Calculated properties

We ran r2SCAN on SnNiY(10-10) (P-62m) (outermost layer a half layer of SnNiY, subsurface Sn) and found that its E_surf is 1.38 J/m².
When Al2Fe3Si4(100) (Cmcm) (outermost layer Al2Fe3Si4, subsurface Al2Fe3Si4) is calculated with r2SCAN, the E_surf is 2.12 J/m².
We ran r2SCAN on the (120) surface of Ca5Cu6O12 (P2/c) (ending in 5 O over 2 O) and found that its E_surf is 0.83 J/m².
We ran r2SCAN on Rh2CdO4(110) (Fd-3m) (outermost layer a half layer of Rh, subsurface O) and found that its E_surf is 1.96 J/m².
When TbNaP2S6(-112) (P-1) (outermost layer a half layer of S, subsurface a half layer of S and S) is calculated with r2SCAN, the E_surf is 0.28 J/m².
We ran r2SCAN on BaZn2B2O6(001) (P2_12_12_1) (outermost layer a half layer of O, subsurface Ba, B, O, Zn, 3 O, Zn, BO, BO, Zn, 3 O, Zn, O, B, Ba, 2 O and Ba) and found that its E_surf is 0.90 J/m².
We ran r2SCAN on the (100) surface of Yb2Cr2C3 (C2/m) (ending in half a plane of C over Yb) and found that its E_surf is 2.01 J/m².
When Sc2BaSi3O10(130) (P2_1/m) (outermost layer O, subsurface O and O) is calculated with r2SCAN, the E_surf is 1.03 J/m².
When NbO2(001) (C2/m) (outermost layer NbO3, subsurface Nb) is calculated with r2SCAN, the E_surf is 1.31 J/m².
When ZrMg2O4(100) (C2/m) (outermost layer O, subsurface Mg) is calculated with r2SCAN, the E_surf is 0.80 J/m².
We ran r2SCAN on In3La5Ca(10-10) (P-62m) (outermost layer La2In, subsurface CaLaIn) and found that its E_surf is 0.81 J/m².
When Cu3Ba4Ge20(110) (Pm-3n) (outermost layer a half layer of BaCu, subsurface Ge) is calculated with r2SCAN, the E_surf is 0.79 J/m².
When the (111) surface of FeAl3 (P42/mnm) (ending in half a plane of Al over Al) is calculated with r2SCAN, the E_surf is 1.87 J/m².
When the (001) surface of YScPd (Pnma) (ending in Y over Pd) is calculated with r2SCAN, the E_surf is 1.23 J/m².
We ran r²SCAN+rVV10 on Hg2MgS3(010) (Cmc2_1) (outermost layer S, subsurface MgHg2S2) and found that its E_surf is 0.45 J/m².
We ran r²SCAN+rVV10 on NiPS3(001) (C2/m) (outermost layer 3 S, subsurface P) and found that its E_surf is 0.16 J/m².